Calculated properties

DFT-HSE06 run on GaAl2N2P (P3m1), point defect C_{N} (site 1 of 4), x_C = 6.25% finished: density of states within about 0.4 eV of the Fermi level = 0.046 states/eV per atom
r2SCAN+SOC run on Ca2IrB (R3m), point defect Ga_{B}, substituted fraction x = 1/13 finished: density of states within about 0.4 eV of the Fermi level = 0.547 states/eV per atom
HSE03 run on ZrCu7Al5 (Cm), neutral point defect V_{Al} (next to 4 Al, 6 Cu and 2 Zr), calculated in a cell of 26 atoms finished: density of states within about 0.4 eV of the Fermi level = 0.338 states/eV per atom
r2SCAN+rVV10 run on TaNbNi8Al2 (P-4m2) finished: density of states within about 0.4 eV of the Fermi level = 0.793 states/eV per atom, energy of mixing from NbNi4Al and TaNi4Al in the F-43m structure = -0.263 meV/atom
DFT-PBEsol run on Pd2CuAl3 (P-3m1), neutral point defect O_{i}, calculated in a cell of 36 atoms finished: density of states within about 0.4 eV of the Fermi level = 0.242 states/eV per atom
HSE12 run on LaIrIn4 (Pmma) (remark: doubtful: the average over energy may be far from the value at the Fermi level itself, and can even change the other way) finished: density of states within about 0.4 eV of the Fermi level = 0.306 states/eV per atom
DFT-PBEsol run on Ca2Ir2GeSi (P4mm), neutral Si vacancy, 24-atom cell finished: density of states within about 0.4 eV of the Fermi level = 0.523 states/eV per atom
MS1 run on Y6LuGaO (F-43m) finished: density of states within about 0.4 eV of the Fermi level = 0.914 states/eV per atom, energy of mixing from Y6Ga2O and Y6Lu2O in the Fm-3m structure = 26.96 meV/atom
DFT-PBEsol run on Co7Rh (Imm2) finished: density of states within about 0.4 eV of the Fermi level = 1.091 states/eV per atom, spin polarisation near the Fermi level = -30.46 %, largest spin moment on one atom = 1.726 μB
DFT-PBEsol run on Rh3Ru4Ti (Pmm2) finished: density of states within about 0.4 eV of the Fermi level = 0.934 states/eV per atom
DFT-PBEsol run on Nb2Cr3Mo (R-3m) finished: density of states within about 0.4 eV of the Fermi level = 1.151 states/eV per atom, highest zone-centre vibration of the computed cell = 402.4 cm⁻¹, energy of mixing from NbCr2 and NbMo2 in the Fd-3m structure = 23.41 meV/atom
DFT-HSE06 run on MoAl4 (Cm, No. 8), Bi atom occupying an Al lattice site (site 1 of 7), x_Bi = 8.33% finished: density of states within about 0.4 eV of the Fermi level = 0.240 states/eV per atom
DFT-r2SCAN run on TiNbV (P4/nmm) finished: density of states within about 0.4 eV of the Fermi level = 1.349 states/eV per atom
r2SCAN+D3(BJ) run on Hf2Zr2CN (Cmmm), point defect Se_{N}, substituted fraction x = 1/4 finished: density of states within about 0.4 eV of the Fermi level = 0.461 states/eV per atom
DFT (LDA) run on Sn5Si2Ge7 (R3m), neutral point defect H_{i}, calculated in a cell of 42 atoms finished: density of states within about 0.4 eV of the Fermi level = 0.165 states/eV per atom
DFT-HSE06 run on SrAu2ZnGa (I-4m2), neutral point defect Ga_{Au}, calculated in a cell of 25 atoms finished: density of states within about 0.4 eV of the Fermi level = 0.391 states/eV per atom